[r2SCAN with spin–orbit coupling] In2MnSc6 (P-62m, #189): Mn orbital magnetic moment (spin quantization axis along c) = 0.011 Bohr magnetons, m_L(Mn) with spins along the a direction = 0.013 Bohr magnetons
[r2SCAN with spin–orbit coupling] Fe3MnMo2 (P6_3/mmc, #194): Mn orbital magnetic moment (spin quantization axis along c) = 0.006 Bohr magnetons, Fe orbital magnetic moment (spin quantization axis along c) = 0.051 Bohr magnetons, m_L(Mn) with spins along the a direction = 0.005 Bohr magnetons